DFT results

Formula, System, Functional, Remark, Lower limit of log10 of the uptake rate on Co(0001) over that on SiO2 (150 °C), Lower limit of log10 of the uptake rate on Co(0001) over that on SiO2 (250 °C), Lower limit of log10 of the uptake rate on Co(0001) over that on SiO2 (350 °C), Upper limit of log10 of the uptake rate on Co(0001) over that on SiO2 (150 °C), Upper limit of log10 of the uptake rate on Co(0001) over that on SiO2 (250 °C), Upper limit of log10 of the uptake rate on Co(0001) over that on SiO2 (350 °C)
clean Co(0001) vs. amorphous SiO₂ with 4.1 OH/nm², "initial uptake of (1,3-cyclohexadiene)(p-cymene)ruthenium with no inhibitor, partial pressure of the precursor: 10 Pa", transition-state theory on r2SCAN+rVV10 (no better than guessing on published processes), "this method missed its lab check on sticking probabilities; first steps on ideal surfaces, not a film's selectivity; one patch of a glass that a learned potential made; the limits are for a further step that takes 1 s or no time; the slab has a lower form; this approach missed its lab check on selectivity; uptake on SiO2 may be too low", 1.2, 1.9, 2.0, 7.0, 9.2, 10.3